{"compound": "HfZrC2", "space_group": "R-3m", "system": "neutral Hf vacancy, under +1% of biaxial strain in the (0001) plane ({111} on the underlying cubic axes), 32-atom cell", "method": "PBE", "mean outward shift of the defect site's first shell of neighbours [Å]": 0.100, "largest shift of a host atom [Å]": 0.103}